[DFT (LDA)] Ni8V3Nb (Immm), (001) in-plane biaxial strain of +1%, no out-of-plane cell relaxation: D(E) averaged from about 0.4 eV below to about 0.4 eV above EF = 0.801 states/eV per atom
[r2SCAN+rVV10] Zr3SnSTe7 (P3m1): D(E) averaged from about 0.4 eV below to about 0.4 eV above EF = 0.258 states/eV per atom
[WC] WNb3Ta2 (Cmmm): D(E) averaged from about 0.4 eV below to about 0.4 eV above EF = 1.202 states/eV per atom
[DFT (LDA)] RhRu2Sc3 (P-3m1): D(E) averaged from about 0.4 eV below to about 0.4 eV above EF = 0.588 states/eV per atom, alloy formation enthalpy from the Pm-3m parent compounds ScRh and ScRu = -24.67 meV/atom
[HISS] Al5Mo (R-3c): D(E) averaged from about 0.4 eV below to about 0.4 eV above EF = 0.223 states/eV per atom
[vdW-DF3-opt1] AlAuLa (Imm2): D(E) averaged from about 0.4 eV below to about 0.4 eV above EF = 0.658 states/eV per atom
[DFT (LDA)] Ga3Mg6Si2Ge (C2), (001) biaxial strain, ε = -1.6%: D(E) averaged from about 0.4 eV below to about 0.4 eV above EF = 0.214 states/eV per atom
[HISS] IrSn (Cmcm): D(E) averaged from about 0.4 eV below to about 0.4 eV above EF = 0.283 states/eV per atom